Calculated properties

PBEsol ΔSCF on r2SCAN+rVV10 geometries predicts that a C atom (in C5H2F5O2; bonded to O and 2 C, and to N of the surface) of reacted hexafluoroacetylacetone (enol) (split into C5H2F5O2 (on Al and N) and F (on Al)) on bare AlN(10-10) (coverage 1.08 per nm²) (remark: not checked against measurements; other products may be lower) has a C 1s core-electron binding energy (CEBE) shift relative to C attached to O and 2 C in hexafluoroacetylacetone vapor, with heavy neighbors 1.31, 1.36 and 1.52 Å away of -1.23 eV.

PBEsol gives the band of the bend of SiH bonded to Ge and two Si (2 modes per cell) beside the reacting site before the step PH3(g) → PH2* + H* (at two bonded surface atoms (bare Ge and bare Ge)) on otherwise H-covered Si(110) (1.3 nm² cell) (remark: not checked against measurements) an out-of-plane IR intensity per cell of 1.1 km/mol.

r2SCAN on HSE06 geometries predicts that the beryllium–zirconium complex (Be<sub>Ga</sub>–Zr<sub>Ga</sub>) in monoclinic Ga<sub>2</sub>O<sub>3</sub> (charge +1, spin 1/2, on the Ga site with 4 O at a mean 1.84 Å and the Ga site with 6 O at a mean 2.00 Å, about C1 symmetry, nucleus: Zr with 6 O at 2.02 to 2.16 Å, part of the defect, 4.69 Å from the atom with the most spin) has a ⁹¹Zr quadrupole coupling constant C<sub>Q</sub> of -29.3 MHz and a spin-up minus spin-down electron count in the atom's Voronoi cell of 0.000 electrons.

DD-PBE0 on HSE06 geometries gives Li on Mg's site next to interstitial H in MgO in Fm-3m (charge -1, spin 1/2, about C3v symmetry, nucleus: Mg with 6 O at 1.98 to 2.12 Å, 3.62 Å from the atom with the most spin, mean of 3 alike) (remark: this charge is never the stable one) a ²⁵Mg NQCC of -6.90 MHz and a spin-up minus spin-down electron count in the atom's Voronoi cell of 0.005 electrons.

r2SCAN+rVV10 gives the reaction Si-O + NH3 → Si-NH2 + H-O of one molecule with one Si-O bond in glassy TiSi<sub>2</sub>O<sub>6</sub> (one bond chosen as representative, 1.61 Å long, coordination 4 O at the attacked Si and 2 Si at the leaving O, angle at that O 134°) (remark: barely checked against measurements; a learned potential made the glass; other bonds change too; probably about 0.2 eV too low, to judge by coupled cluster on molecules; the search is unsure in glasses with a metal; includes the molecule's move from another atom, where it may react more easily; the attacked bond doesn't fully break) a transition-state energy above the molecule's lowest state beside the bond of 2.77 eV.

optB88-vdW//rev-vdW-DF2 gives an adlayer of Cp on Ir(100) (A = 1.86 nm²) (remark: not checked against measurements; a forced packing, past saturation) a ΔE<sub>f</sub> per adsorbate at 3.8 nm^-2 vs. CH<sub>4</sub>(g) and H<sub>2</sub>(g), mean of 4.12 eV, a ΔE<sub>f</sub> per adsorbate at 4.3 nm^-2 vs. CH<sub>4</sub>(g) and H<sub>2</sub>(g), mean of 4.58 eV and a ΔE<sub>f</sub> per adsorbate at 4.8 nm^-2 vs. CH<sub>4</sub>(g) and H<sub>2</sub>(g), mean of 5.02 eV.

HSE06 on r2SCAN geometries predicts that an O atom (bonded to 2 Ga and 1 Zn; 3.74 Å from the defect) at interstitial H (charge -1; as a hydroxyl; nearest metals Zn at 2.4 Å, Zn at 2.4 Å, Zn at 2.6 Å, Zn at 2.7 Å and Zn at 3.2 Å) in amorphous Ga-Zn-O with Ga:Zn = 1:1 (remark: such values missed their lab check; a learned potential made the glass; metals trap two of the electrons; includes a lasting rearrangement of the glass) has a ¹⁷O quadrupolar coupling constant C_Q of 5.18 MHz.

RPBE//r2SCAN+rVV10 predicts that the etch step HBr(g) → Br (on 1 In) + H (on 1 O) (HBr splitting its H-Br bond, starting over In and O) on In<sub>2</sub>O<sub>3</sub>(111) (bixbyite, Ia-3, fluorinated surface, 10.1 F/nm²) (cell area 1.78 nm²) (remark: not checked against measurements; the surface has many forms, and lower ones may exist) has a reaction energy from the separated reactants to the product of -0.33 eV.

r2SCAN predicts that a Zn atom (bonded to 3 O; to 4 O without the defect; 2.57 Å from the defect) at an O vacancy holding one H (charge +1; as H on metal; the missing O was bonded to 3 In and 1 Zn; nearest metals In at 2.1 Å, In at 2.2 Å, Zn at 2.6 Å, In at 2.7 Å and Zn at 2.9 Å) in In-Ga-Zn oxide (amorphous, 3:1:1 metal atomic ratio) (remark: not checked against measurements; a learned potential made the glass; without the cell's charged background, about 0.2 eV higher per unit of positive charge; with the core hole its sign may differ) has an initial-state zinc 1s core-electron binding energy minus its mean value in the film without defects of 0.73 eV and a defect-induced initial-state shift in the Zn 1s binding energy of the same atom of 0.74 eV.

r2SCAN-D4//ωB97X-D3(BJ) gives the gas-phase protolysis BBr3 + H2O2 → BBr2OOH + HBr (remark: the same calculation in ωB97M-V missed its lab check on activation energies) a ΔH‡(298 K) relative to separated reactants on the singlet surface of 18.8 kJ/mol.

r2SCAN predicts that cubic BN (F-43m) with Si on 3.12% of the B sites (2.7×10²¹ cm⁻³) (periodic array of neutral dopants, at the undoped r2SCAN lattice, no spin-orbit coupling) (remark: the same calculation in HSE06 missed its lab check) has a theoretical ΔE<sub>g</sub> (undoped host, same electron density, jellium background) of -0.023 eV, a m*<sub>opt</sub> (undoped host + jellium, same electron concentration) of 0.441 m0 and a bare free-carrier plasmon energy of the impurity-free host with the same number of added electrons in jellium of 2.88 eV.

PBEsol on HSE06 geometries gives Mo on Ge's site in rutile GeO2 in P42/mnm (charge 0, spin 1, about D2h symmetry, nucleus: O with 3 Ge at 1.87 to 1.92 Å, 3.46 Å from the atom with the most spin, mean of 4 alike) an a<sub>iso</sub>(¹⁷O) of -5.00 MHz, a ¹⁷O anisotropic hfi parameter (A∥ − a)/2 of -0.35 MHz, a nuclear quadrupole coupling constant of ¹⁷O of 7.79 MHz and a spin-up minus spin-down electron count in the atom's Voronoi cell of 0.006 electrons.